DFT results

reaction CH$_3$OH* → CH$_2$OH* + H* on Ir(211) precovered with 1.6 hfac per nm², 1.82 nm² cell, hfac: hexafluoroacetylacetonate by harmonic transition-state theory on rev-vdW-DF2 (remark: this method missed its lab check on clean surfaces' barriers; any barrier to entering the layer is left out) → log10 γ (reaction probability per gas-phase collision with the surface, no blocking by the layer, 300 °C) 0.0
reaction AlH3(N(CH3)3)* → AlH3* + N(CH3)3* on Al-terminated RuAl(100) precovered with 2.5 Me-amd per nm², 1.61 nm² cell, Me-amd: N,N'-dimethylacetamidinate by harmonic transition-state theory on RPBE//rev-vdW-DF2 (remark: any barrier to entering the layer is left out; only an estimate, as no saddle converged; may be too fast, as any rise to the separated fragments isn't counted) → log10 γ (reaction probability per gas-phase collision with the surface, no blocking by the layer, 300 °C) -6.6
reaction Mo((CH3)3CN)2Cl2* → Mo((CH3)3CN)Cl2* + (CH3)3CN* on Mo(110) precovered with 3.4 C2H5 per nm², 1.75 nm² cell by harmonic transition-state theory on rev-vdW-DF2 (remark: this method missed its lab check on clean surfaces' barriers; may be too fast, as any rise to the separated fragments isn't counted) → log10 γ (reaction probability per gas-phase collision with the surface, no blocking by the layer, 300 °C) 0.0
reaction Ru(C2H5)Cp(CO)2* → Ru(C2H5)(CO)2* + (Cp)* on Ru(10-15) precovered with 8.9 O per nm², 1.69 nm² cell by harmonic transition-state theory on optB88-vdW//rev-vdW-DF2 (remark: the same calculation in rev-vdW-DF2 missed its lab check on clean surfaces' barriers; the layer has a lower arrangement that the search missed; the layer rearranges into a higher form than its reference, and a lower one may exist; the search may have missed a lower arrangement of the layer; DFT didn't follow the whole path; may be too fast, as any rise to the separated fragments isn't counted) → log10 γ (reaction probability per gas-phase collision with the surface, no blocking by the layer, 300 °C) -4.0